Simulation summary

Q: What does LAK + a wind-force scattering model give for the Ir solute–vacancy exchange jump into a neighboring Mo site of molybdenum in Im-3m (jump distance 2.73 Å, fractional displacement (0.5, 0.5, 0.5)) (remark: the same calculation in r2SCAN missed its lab check; its sign is often wrong in transition metals)?
A: The electron-wind coefficient K, the wind's effective charge times the resistivity (negative if pushed along the electron flow) (current along the jump) is -237 μΩ cm.

Q: What does RPBE + a wind-force scattering model give for the Ag solute–vacancy exchange jump into a neighboring Ir site of iridium in Fm-3m (jump distance 2.72 Å, fractional displacement (0, 0.5, 0.5)) (remark: the same calculation in r2SCAN missed its lab check; the calculated sign isn't robust; its sign is often wrong in transition metals)?
A: The electron-wind coefficient K, the wind's effective charge times the resistivity (negative if pushed along the electron flow) (current along the jump) is 0.000 μΩ cm.

Q: What does r2SCAN + a wind-force scattering model give for the jump of one solute Pd atom into a neighboring Nb vacancy in Nb in Im-3m (2.86 Å jump with fractional vector 0.5, 0.5, 0.5) (remark: this method missed its lab check; its sign is often wrong in transition metals)?
A: The electron-wind coefficient K, the wind's effective charge times the resistivity (negative if pushed along the electron flow) (current along the jump) is 47 μΩ cm.

Q: What does PBEsol + a wind-force scattering model give for the Mg solute–vacancy exchange jump into a neighboring Cu site of copper in Fm-3m (jump distance 2.53 Å, fractional displacement (0, 0.5, 0.5)) (remark: the same calculation in r2SCAN missed its lab check; the calculated sign isn't robust)?
A: The electron-wind coefficient K, the wind's effective charge times the resistivity (negative if pushed along the electron flow) (current along the jump) is -5 μΩ cm.

Task: estimate the r2SCAN + a wind-force scattering model result for the Pd solute–vacancy exchange jump into a neighboring Ru site of ruthenium in P6_3/mmc (jump distance 2.64 Å, fractional displacement (0.33, 0.67, 0.5)) (remark: this method missed its lab check; the calculated sign isn't robust; its sign is often wrong in transition metals).
Answer: electron-wind coefficient K, the wind's effective charge times the resistivity (negative if pushed along the electron flow) (current along the jump) 9 μΩ cm, electron-wind coefficient K, the wind's effective charge times the resistivity (negative if pushed along the electron flow) (current along c) 4 μΩ cm and electron-wind coefficient K, the wind's effective charge times the resistivity (negative if pushed along the electron flow) (current across c) 17 μΩ cm

Task: estimate the PBEsol + a wind-force scattering model result for the jump of one host Al atom into a neighboring Al vacancy in OsAl in Pm-3m (3 Å jump with fractional vector 1, 0, 0) (remark: the same calculation in r2SCAN missed its lab check; its sign is often wrong in transition metals).
Answer: electron-wind coefficient K, the wind's effective charge times the resistivity (negative if pushed along the electron flow) (current along the jump) 91 μΩ cm

Task: estimate the LAK + a wind-force scattering model result for the jump of one matrix copper atom into an adjacent vacant copper site in AlCu in C2/m (migration path of length 2.62 Å and fractional vector [0.13, -0.5, -0.01], initial site Cu 4i with closest neighbor Al at 2.38 Å, final site Cu 4i with closest neighbor Al at 2.49 Å, unit cell angle β of 125°) (remark: the same calculation in r2SCAN missed its lab check).
Answer: electron-wind coefficient K, the wind's effective charge times the resistivity (negative if pushed along the electron flow) (current along the jump) -80 μΩ cm

Task: estimate the r2SCAN + a wind-force scattering model result for the Mn solute–vacancy exchange jump into a neighboring Ta site of tantalum in Im-3m (jump distance 2.86 Å, fractional displacement (0.5, 0.5, 0.5)) (remark: this method missed its lab check; its sign is often wrong in transition metals).
Answer: electron-wind coefficient K, the wind's effective charge times the resistivity (negative if pushed along the electron flow) (current along the jump) 58 μΩ cm